tetragonal YScSi in I4/mmm, no. 139 / DFT (r2SCAN) / magnetic moment: 0.28 Bohr magnetons per atom
orthorhombic HoNiGe(201) slab in Pnma, no. 62, spin-unpolarized / DFT (r2SCAN) / workfunction: 3.51 eV